Computed values

At the r2SCAN+rVV10 level, the reaction Ta(NMe2)5 → Ta(NMe2)4* + NMe2* (Ta(NMe2)5 = pentakis(dimethylamido)tantalum) at a full inhibitor layer of aniline (bound by aniline → C6H6N* + ½ H2; 2.7 per nm²), less one molecule per cell, on clean W(110) surface (1.48 nm² supercell) (remark: not checked against measurements) shows an E_TS relative to the separated reactants of 0.79 eV, a transition-state energy relative to the adsorbed state of 1.92 eV and a ΔE_TS = E_TS(with inhibitor) − E_TS(without inhibitor), best site on each surface of 3.34 eV.
According to transition-state theory on r2SCAN+rVV10, (cyclopentadienyl)tris(dimethylamido)hafnium adsorbed on a full inhibitor layer of (dimethylamino)dimethyl(octyl)silane (bound by SiMe2(nOct)(NMe2) → SiC12H28N* + ½ H2; 1.3 per nm²), less one molecule per cell, on clean Cu(111) surface (1.48 nm² supercell) (remark: not checked against measurements; with estimated vibrations) has an Arrhenius parameter E_a of molecular desorption at 250 °C of 1.31 eV, a log10 of the attempt frequency for molecular desorption in s⁻¹ at 250 °C of 19.1, a log10(k_des/s⁻¹) for molecular desorption at 150 °C of 3.4, a log10(k_des/s⁻¹) for molecular desorption at 250 °C of 6.5 and a log10(k_des/s⁻¹) for molecular desorption at 350 °C of 8.5.
According to rev-vdW-DF2//r2SCAN+rVV10, the reaction Hf(NMe2)4 → HfC8H24N4(H)* (in which the surface's O-H bond parts, with what it took from the surface in brackets; Hf(NMe2)4 = tetrakis(dimethylamido)hafnium) at a full inhibitor layer of octylphosphonic acid (bound by OctPO3H2 + OH* → PC8H17O3* + H* + H2O; 5.0 per nm²), less one molecule per cell, on a-HfO2 with a surface OH coverage of 6.7 per nm² (1.19 nm² supercell) (remark: not checked against measurements; from a constrained structure, not a true saddle; one patch of a glass that a learned potential made; the reference layer relaxed to a lower form) has an E_TS relative to the separated reactants of 3.27 eV and a transition-state energy relative to the adsorbed state of 3.94 eV.
At the transition-state theory on r2SCAN+rVV10 level, the reaction C2F3O2* → C2F3O* + O* at a full inhibitor layer of CF3COOH (bound by CF3COOH → C2O2F3* + ½ H2; 5.6 per nm²) on clean TiN(100) (1.78 nm² supercell) (remark: this method missed its lab check on layers' densities and losses; faster ways of decomposing weren't searched; the loss may only thin the layer; the product can fall back, so it assumes a further step that takes 1 s; the products may lie far above their lowest places; with estimated vibrations) shows a log10 of the net rate per site in s⁻¹ at 150 °C, ignoring competing reactions of -28.1, a log10 of the net rate per site in s⁻¹ at 250 °C, ignoring competing reactions of -22.8, a log10 of the net rate per site in s⁻¹ at 350 °C, ignoring competing reactions of -19.2 and a log10 of the net rate per site in s⁻¹ at 450 °C, ignoring competing reactions of -16.5.
According to transition-state theory on rev-vdW-DF2//r2SCAN+rVV10, the reaction [C9H15N2]* + Hf(NMe2)4 → NMe2* + [C9H15N2]Hf(NMe2)3* (Hf(NMe2)4 = tetrakis(dimethylamido)hafnium) at a full inhibitor layer of 1,3-diisopropylimidazol-2-ylidene (bound by IiPr → C9H15N2* + ½ H2; 1.9 per nm²) on clean Ru(0001) surface (lateral cell area 1.57 nm², under 10 Pa of gas) (remark: not checked against measurements; from a constrained structure, not a true saddle; with estimated vibrations) has a lg(k/s⁻¹) for the reaction starting from the adsorbed state, 250 °C of -32.0.
At the optB88-vdW//r2SCAN+rVV10 level, the reaction N-H* + Ru(tmm)(CO)3 → N-Ru(CO)3(tmm·H)* (Ru(tmm)(CO)3 = tricarbonyl(trimethylenemethane)ruthenium) at a full inhibitor layer of 1,2-ethanedithiol (bound by ethanedithiol + NH2* → C2H5S2* + NH3; 3.4 per nm²), less one molecule per cell, on amorphous Si3N4 with 4.3 NH2 and 4.3 NH per nm² (1.16 nm² cell) (remark: not checked against measurements; from a constrained structure, not a true saddle; its edge-sharing tetrahedra may be unusually reactive; one patch of a glass that a learned potential made; the reference layer relaxed to a lower form; the slab has a lower form; the true top may be higher) shows an E_TS relative to the separated reactants of 0.37 eV and a ΔE_TS = E_TS(with inhibitor) − E_TS(without inhibitor), best site on each surface of 0.24 eV.
At the transition-state theory on optB88-vdW//r2SCAN+rVV10 level, the reaction O-[C3H9Si]* + CoCp(CO)2 → O-Co(CO)2* + [C3H9Si]C5H5 (CoCp(CO)2 = dicarbonyl(cyclopentadienyl)cobalt) at a full inhibitor layer of (dimethylamino)trimethylsilane (bound by SiMe3(NMe2) + H* → SiC3H9* + C2H7N; 2.8 per nm²), less one molecule per cell, on amorphous SiO2 with 4.1 OH per nm² (1.45 nm² cell, gas at 10 Pa) (remark: not checked against measurements; from a constrained structure, not a true saddle; one patch of a glass that a learned potential made; the final products' energy is unknown; the slab has a lower form; with estimated vibrations) shows a log10 of the net rate per site in s⁻¹ at 150 °C, ignoring competing reactions of -40.3, a log10 of the net rate per site in s⁻¹ at 250 °C, ignoring competing reactions of -32.7 and a log10 of the net rate per site in s⁻¹ at 350 °C, ignoring competing reactions of -27.5.
According to optB88-vdW//r2SCAN+rVV10, tricarbonyl(trimethylenemethane)ruthenium adsorbed on a full inhibitor layer of butanal (bound by butanal → C4H7O* + ½ H2; 6.1 per nm²), less one molecule per cell, on clean Co(0001) surface (1.47 nm² supercell) (remark: not checked against measurements; the reference layer relaxed to a lower form) has an adsorption energy of the intact molecule, negative when bound of -0.50 eV.
At the transition-state theory on optB88-vdW//r2SCAN+rVV10 level, the reaction C6H17N2Si* → CH2* + C5H15N2Si* at a full inhibitor layer of bis(dimethylamino)dimethylsilane (bound by SiMe2(NMe2)2 → SiC6H17N2* + ½ H2; 2.0 per nm²) on clean Mo(110) surface (1.54 nm² supercell) (remark: r2SCAN+rVV10 missed its lab check on layers' densities and losses; the products may lie far above their lowest places; with estimated vibrations) shows a log10 of the reverse rate constant in s⁻¹ at 250 °C of 8.5.
According to r2SCAN+rVV10, the reaction O-[C3H9Si]* + MoO2(acac)2 → O-MoO(acac)2(O[C3H9Si])* (MoO2(acac)2 = bis(acetylacetonato)dioxomolybdenum) at a full inhibitor layer of (dimethylamino)trimethylsilane (bound by SiMe3(NMe2) + H* → SiC3H9* + C2H7N; 2.7 per nm²), less one molecule per cell, on a-Al2O3 with a surface OH coverage of 7.2 per nm² (1.11 nm² supercell) (remark: not checked against measurements; an unconfirmed saddle; crowded by its periodic images; one patch of a glass that a learned potential made; the slab has a lower form) has a transition-state energy relative to the adsorbed state of 2.53 eV.
At the optB88-vdW//r2SCAN+rVV10 level, the reaction Ru(tmm)(CO)3 → Ru(tmm)(CO)2* + CO (Ru(tmm)(CO)3 = tricarbonyl(trimethylenemethane)ruthenium) at a full inhibitor layer of butanethiol (bound by BuSH + OH* → C4H9S* + H2O; 4.1 per nm²), less one molecule per cell, on a-MoO3 with 4.1 OH/nm² (Mo native oxide model) (1.46 nm² supercell) (remark: not checked against measurements; from a constrained structure, not a true saddle; one patch of a glass that a learned potential made) shows an E_TS relative to the separated reactants of 1.08 eV, a transition-state energy relative to the adsorbed state of 2.14 eV and a ΔE_TS = E_TS(with inhibitor) − E_TS(without inhibitor), best site on each surface of 0.60 eV.
According to r2SCAN+rVV10, the reaction Ge-H* + MoOCl4 → Ge-MoOCl3* + HCl on 2×1 reconstruction of the Si0.5Ge0.5 (100) surface terminated with one hydrogen per dimerized atom (1.22 nm² supercell) (remark: one random arrangement of the alloy) has a length of the Mo-Ge bond created by the reaction, measured in the product of 2.63 Å.